Simulation summary

- zinc-blende InP in F-43m, Se on P's site: r²SCAN+rVV10 with HSE06 band edges (remark: further charges may be stable) ε(+1/0) − E_v 1.41 eV, E_c − ε(+1/0) 0.01 eV; vs experiment: InP (F-43m): defect level below the conduction band 7 meV (for Se, donor)
- Cu2CdSiTeSe3 in Cm, Cr on Cu's site: r²SCAN with HSE06 band edges ε(+1/0) − E_v 0.78 eV, E_c − ε(+1/0) 0.60 eV
- BaAl(BO3)F2 in P-62c, Si on B's site: DFT-HSE06 (remark: further charges may be stable) ε(+1/-1) − E_v 6.14 eV, E_c − ε(+1/-1) 2.16 eV, ε(-1/-3) − E_v 7.89 eV, E_c − ε(-1/-3) 0.42 eV
- orthorhombic ordered Mg0.5Zn0.5Se in Pna21, #33, Ni-on-Mg substitution (Ni(Mg)): DFT-HSE06 ε(0/-1) − E_v 2.21 eV, E_c − ε(0/-1) 0.91 eV
- tetragonal BaLa2ZnO5 (barium lanthanum zinc oxide) in I4/mcm, #140, Zn vacancy (V(Zn)): DD-RSH-CAM ε(0/-2) − E_v 1.94 eV, E_c − ε(0/-2) 3.85 eV
- orthorhombic BaSbO2Cl in Cmcm, #63, N-on-O substitution (N(O)): DD-RSH-CAM (remark: further charges may be stable) ε(0/-1) − E_v 2.08 eV, E_c − ε(0/-1) 3.00 eV
- BeAl2SiN4 in I-42m, Mg on Al's site: r²SCAN with HSE06 band edges (remark: further charges may be stable) ε(0/-1) − E_v 1.34 eV, E_c − ε(0/-1) 3.35 eV
- α-GaN, C-on-N substitution complexed with a C-on-N substitution (C(N)–C(N)): DFT-HSE06 (remark: C_N–C_N(+4) may not be converged; the host may rearrange around C_N–C_N(+4)) ε(+4/+2) − E_v 0.33 eV, E_c − ε(+4/+2) 2.87 eV
- N-Nb2O5, O vacancy (V(O)), lattice site 4i, frac. coords [0.3, 0, 0.78]: DFT-HSE06 (remark: further charges may be stable; By its imaginary polar vibration the perfect crystal would distort at 0 K, and these numbers are for the undistorted form) ε(+2/+1) − E_v 2.63 eV, E_c − ε(+2/+1) 0.51 eV
- rhombohedral CaBi2HfO6 (calcium bismuth hafnium oxide) in R3, #146, O vacancy (V(O)), Wyckoff site 9b, x = 0.03, y = 0.75, z = 0.61: DFT-HSE06 (remark: further charges may be stable) ε(+2/0) − E_v 2.62 eV, E_c − ε(+2/0) 1.66 eV
- CuAu-I ordered In0.5Ga0.5As, H interstitial defect complexed with a Sn-on-In substitution (H(i)–Sn(In)), ordered alloy: DFT-r2SCAN ε(+2/0) − E_v 0.28 eV
- MgCdSe2 in P-4m2, Li on Mg's site: r²SCAN+rVV10 with HSE06 band edges (remark: further charges may be stable) ε(0/-1) − E_v 0.62 eV, E_c − ε(0/-1) 1.87 eV
- tetragonal Al2SiTe in I-42d, #122, B-on-Si substitution (B(Si)): DFT-HSE06 ε(0/-1) − E_v 0.04 eV, E_c − ε(0/-1) 1.54 eV
- monoclinic K4B10O15(OH)4 in C2/c, #15, H self-interstitial (H(i)): DFT-HSE06 ε(+1/-1) − E_v 4.11 eV, E_c − ε(+1/-1) 2.90 eV
- K2Ca6Si4O15 in P2/c, Si vacancy, site 4g at 0.22 0.21 0.24: r²SCAN with HSE06 band edges ε(+1/0) − E_v 1.78 eV, E_c − ε(+1/0) 4.88 eV, ε(0/-1) − E_v 2.86 eV, E_c − ε(0/-1) 3.80 eV, ε(-1/-2) − E_v 2.87 eV, E_c − ε(-1/-2) 3.79 eV
- monoclinic Be2Sn2As3P in C2, #5, Be vacancy (V(Be)): DD-RSH-CAM ε(+2/+1) − E_v 0.44 eV, E_c − ε(+2/+1) 0.94 eV, ε(-1/-2) − E_v 0.54 eV, E_c − ε(-1/-2) 0.84 eV